First-principles data

## CoSb<sub>6</sub>Te<sub>2</sub> (space group No. 189)
GGA-PBEsol results
enthalpy of formation: 0.13 eV/atom

## SnSi<sub>5</sub> (space group No. 156)
PET-OMAD-S (machine-learned potential) results
enthalpy of formation: 0.10 eV/atom

## GeSn5N8 (space group R-3m)
PET-MAD-S 1.6 (machine-learned potential) results
enthalpy of formation: 0.07 eV/atom

## V<sub>2</sub>Mo<sub>2</sub>Ge<sub>3</sub>Si<sub>5</sub> (space group No. 38)
MACE-MPA-0 (machine-learned potential) results
enthalpy of formation: -0.34 eV/atom

## Pt3S2Se4 (space group P3m1)
GGA-PBEsol results
remark: doubtful: it includes the strain energy of another functional's geometry
enthalpy of formation: -0.40 eV/atom

## MgHgSe<sub>2</sub> (space group No. 156)
GGA-PBEsol results
enthalpy of formation: -0.70 eV/atom

## SnZn4O5 (space group Imm2)
GGA-PBE results
enthalpy of formation: -1.43 eV/atom

## NbReS3Se (space group P3m1)
GGA-PBE results
remark: doubtful: it includes the strain energy of another functional's geometry
enthalpy of formation: -0.62 eV/atom

## CrS2 (space group Fd-3m), started as Fd-3m
SevenNet-l3i5 (machine-learned potential) results
remark: doubtful: it includes the strain energy of another functional's geometry
enthalpy of formation: -0.54 eV/atom

## SnGeO<sub>4</sub> (space group No. 65)
WC results
enthalpy of formation: -1.54 eV/atom

## K<sub>2</sub>NiAs<sub>2</sub> (space group No. 63)
DFT-LDA results
enthalpy of formation: -0.41 eV/atom

## AlCu (space group No. 187)
GGA-PBEsol results
enthalpy of formation: -0.13 eV/atom
measured: AlCu (C2/m): formation enthalpy -9.5 kcal/mol (298 K)

## BiFe2O6Ti (space group #146)
r²SCAN results
remark: doubtful: it includes the strain energy of another functional's geometry
enthalpy of formation: -1.97 eV/atom

## SnGe<sub>3</sub>Si<sub>2</sub>P<sub>8</sub> (space group No. 6)
GGA-PBEsol results
enthalpy of formation: 0.13 eV/atom

## NaBiO3 (space group R3c), started as R3c
SevenNet-0 (machine-learned potential) results
enthalpy of formation: -1.14 eV/atom

## SnIn<sub>2</sub>Se<sub>4</sub> (space group No. 119)
GGA-PBEsol results
enthalpy of formation: -0.38 eV/atom

## In3GaSe3S (space group P3m1)
MACE-MPA-0+D3(BJ) (machine-learned potential) results
enthalpy of formation: -0.53 eV/atom

## GeSi<sub>3</sub>C<sub>3</sub>Sn (space group No. 156)
optB86b-vdW results
remark: doubtful: it includes the strain energy of another functional's geometry
enthalpy of formation: -0.02 eV/atom

## Ta<sub>3</sub>C<sub>2</sub>Si (space group No. 194)
PET-OMAD-S (machine-learned potential) results
enthalpy of formation: -0.63 eV/atom

## NbTaC (space group No. 160)
GGA-PBEsol results
enthalpy of formation: -0.50 eV/atom

## Zr<sub>2</sub>Ti<sub>2</sub>CN<sub>3</sub> (space group No. 160)
TPSS results
remark: doubtful: it includes the strain energy of another functional's geometry
enthalpy of formation: -1.60 eV/atom

## SrMn<sub>3</sub>Ni<sub>6</sub>P<sub>5</sub> (space group No. 194)
GGA-PBE results
enthalpy of formation: -0.60 eV/atom

## HfZr3Se8 (space group P-43m)
GGA-PBE results
remark: doubtful: it includes the strain energy of another functional's geometry
enthalpy of formation: -1.14 eV/atom

## Pb<sub>2</sub>SnTiS<sub>6</sub> (space group No. 6)
rVV10 results
enthalpy of formation: -0.73 eV/atom